Formula & Symmetry & Functional & Birefringence at 589 nm (if below the direct band gap) & Refractive index at 589 nm (for photon energies below the direct gap) \\
\hline
beta-tellurium trioxide & - & r²SCAN with independent particles and HSE06's gap, at 589 nm & 0.062 & 2.26 \\
orthorhombic bismuth titanate & #41 & r²SCAN with independent particles and HSE06's gap, at 589 nm & 0.074 & 2.47 \\
γ-nickel(II) orthosilicate & - & r²SCAN+U with independent particles and r²SCAN+U's gap, at 589 nm & 0.007 & 2.02 \\
orthorhombic MgGa₂SiN₄ & #31 & r²SCAN with independent particles and G0W0's gap, at 589 nm & 0.016 & 2.09 \\
Ca(N3)2 & Fddd & r²SCAN with independent particles and HSE06's gap, at 589 nm & 0.724 & 1.95 \\
hexagonal InAlSeS₂ & #169 & r²SCAN+rVV10 with independent particles and HSE06's gap, at 589 nm & 0.006 & 2.53 \\
trigonal Rb₂AgRhBr₆ & #164 & r²SCAN+rVV10 with independent particles and HSE06's gap, at 589 nm & 0.032 & 2.15 \\
tetragonal Na₅GdMo₄O₁₆ & #88 & r²SCAN+U with independent particles and r²SCAN+U's gap, at 589 nm & 0.006 & 2.05 \\